DFT results

SnInCu2S4 (space group I-42m) by r2SCAN -> Cu 3d PDOS per atom integrated over occupied states 9.7, copper 3d band centre (filled states only, Fermi level at zero) -2.41 eV, In 5s PDOS per atom integrated over occupied states 1.0, indium 5s band centre (filled states only, Fermi level at zero) -7.70 eV, In 5p PDOS per atom integrated over occupied states 1.5, Sn 5s PDOS per atom integrated over occupied states 1.7
AgCo2Y2 (space group Cmmm) by r2SCAN -> NN Co–Co separation 2.20 Å, minimum Co–Ag interatomic distance 2.82 Å, minimum Y–Co interatomic distance 2.90 Å
Pt3TlO4 (space group Fm-3m) by r2SCAN -> ΔE(VB1–VB2) 0.00 eV
WTmO4Cl (space group P-1) by r2SCAN shifted to the HSE06 gap -> refractive index in the long-wavelength limit 1.90, high-frequency dielectric constant 3.61, index of refraction at 589 nm 1.93, zero-frequency electronic birefringence Δn(0) 0.069, birefringence at 589 nm 0.074, Vd 36
Ga6Ca5O14 (space group Cmc21) by r2SCAN -> elastic tensor component C44 47.8 GPa, elastic tensor component C55 24.4 GPa, elastic tensor component C66 30.9 GPa
BaIr2Al5 (space group Immm) by r2SCAN -> elastic tensor component C44 28.5 GPa, elastic tensor component C55 25.7 GPa, elastic tensor component C66 73.5 GPa
CsC8 (space group P6/mmm) by r2SCAN -> Cs 5p PDOS per atom integrated over occupied states 6.0, cesium 5p band centre (filled states only, Fermi level at zero) -11.05 eV, C 2p PDOS per atom integrated over occupied states 2.9, carbon 2p band centre (filled states only, Fermi level at zero) -7.95 eV
TiNb2Te4Se2 (space group R3m) by r2SCAN+rVV10 -> theoretical band-gap energy 0.00 eV
Ga3PdSc3 (space group C2/m) by r2SCAN -> Bader partial charge averaged over Sc sites 1.55 e, Bader partial charge averaged over Pd sites -1.41 e, Bader partial charge averaged over Ga sites -1.08 e
Sr2RuInN (space group P4/mmm) by HSE06 -> theoretical fundamental gap including spin–orbit effects 0.00 eV
CoC2N4H2 (space group Pnnm) by r2SCAN -> distance to the convex hull 173 meV atom⁻¹, E_coh per atom 4.81 eV atom⁻¹, calculated density 2.53 g/cm^3
GaNiSi (space group P4/nmm) by r2SCAN -> Ni 3d PDOS per atom integrated over occupied states 8.9, nickel 3d band centre (filled states only, Fermi level at zero) -2.87 eV, Ga 4s PDOS per atom integrated over occupied states 1.1, gallium 4s band centre (filled states only, Fermi level at zero) -7.07 eV, Ga 4p PDOS per atom integrated over occupied states 2.2, gallium 4p band centre (filled states only, Fermi level at zero) -4.10 eV